First-principles data

Q: What does DFT (PBEsol) give for HfAl2 in P6/mmm, No. 191?
A: The average v_F is 5.902 10⁵ m/s, the Hill-averaged shear modulus G_H is 65.52 GPa, the Young's modulus (Voigt–Reuss–Hill average) is 165.6 GPa, the elastic tensor component C11 is 186.7 GPa, the elastic tensor component C12 is 84.01 GPa and the elastic tensor component C13 is 76.44 GPa.

Experimentally, Zn (P63/mmc) has a plasma energy of 10 eV.
Q: What does r2SCAN meta-GGA give for hcp Zn?
A: The average v_F is 14.33 10⁵ m/s, the direction-averaged ω_p is 9.194 eV, the Drude plasma frequency for light polarized in the basal plane is 8.139 eV, the bare c-axis plasma frequency ω_p,c is 11.01 eV, the direction-averaged ρλ is 9.545 10⁻¹⁶ Ω m² and the ab-plane ρ × λ is 11.62 10⁻¹⁶ Ω m².

Task: estimate the vdW-DF result for TiAl3-type TaGa3 (in the unit cell of TaAl3) (remark: doubtful).
Answer: average v_F 3.646 10⁵ m/s

Task: estimate the MS2 result for NbRu2Ti in Fm-3m.
Answer: average v_F 3.323 10⁵ m/s